Computed values

Q: What does r²SCAN give for Ti4GeAsN2 in P-6m2?
A: The V_zz at the Ge nucleus is -19.4 ×10²¹ V/m², the η_Q(Ge) is 0.00, the absolute value of the nuclear quadrupole coupling constant of germanium is 92.0 MHz, the highest NQR transition frequency for Ge is 15.3 MHz, the V_zz at the As nucleus is -8.92 ×10²¹ V/m² and the η_Q(As) is 0.00.

Q: What does r²SCAN give for CaAg3In2 in Cmcm?
A: The average Ca Bader charge is 1.43 e, the average Ag Bader charge is -0.54 e and the average In Bader charge is 0.10 e.

Q: What does r²SCAN give for Cu3Al14Se24 in Cm?
A: The magnetic moment is 0.00 μB/atom.

Task: estimate the r²SCAN result for the 119Sn Mössbauer resonance in Ga2Al2Sn in I4/mmm.
Answer: Sn isomer shift δ (vs. CaSnO3 or SnO2) 3.20 mm/s, ΔE_Q(Sn) 0.69 mm/s, V_zz at the Sn nucleus -8.30 ×10²¹ V/m² and η_Q(Sn) 0.00

Task: estimate the r²SCAN result for LaZrAs2 in R-3m.
Answer: DOS at E_F 0.44 per eV per atom

Q: What does r²SCAN give for Lu3As2Se in P-3m1?
A: The imaginary part of the dielectric constant due to interband transitions at 3 eV is 7.9 and the imaginary part of the dielectric constant due to interband transitions at 5 eV is 9.9.

Q: What does r²SCAN give for Au5Zn6Ga in Cmmm?
A: The worst-axis ρ_0λ is 12.1 ×10⁻¹⁶ Ω m².

Q: What does r2SCAN+U give for NiCr3(OH)6Cl2 in R-3m?
A: The in-plane (ab) electron effective mass is 6.9 mₑ and the electron effective mass along [001] is 5.3 mₑ.

Q: What does r²SCAN give for ZnB9N in R-3m?
A: The E_f is -0.25 eV per atom.

Task: estimate the r²SCAN result for KLiRhF6 in P312.
Answer: average volume per atom 15.1 A^3/atom

Task: estimate the r2SCAN+rVV10 result for Ag2OsBr6 in R-3.
Answer: maximum spin moment within an atomic sphere 1.14 Bohr magnetons

Task: estimate the r2SCAN+rVV10 shifted to the HSE06 gap result for KNa2SbSe4 in I-42m.
Answer: calculated energy difference ΔE (absorption onset minus band gap) 0.53 eV, optical absorption edge at 10 μm⁻¹ (direct transitions only) 3.18 eV, α at 589 nm (direct transitions only) 0.00 per μm and limiting efficiency of a 0.5-micrometre-thick solar cell based on the direct absorption spectrum 5.5 %